Formula & Case & Functional & Remark & Isotropic ²⁷Al hyperfine coupling a [MHz] & Axial ²⁷Al hyperfine coupling b (A∥ = a + 2b) [MHz] \\
\hline
AlN & complex formed by a Be-for-Al substitution and a Sc-for-Al substitution (Be_Al–Sc_Al), charge +1, spin 1, about C1 symmetry, nucleus: Al with 4 N at 1.86 to 1.89 Å, 1.89 Å from the atom with the most spin & PBEsol on HSE06 geometries & not a gapped ground state in this method; the isotropic part lacks core polarization & -10.3 & 0.34 \\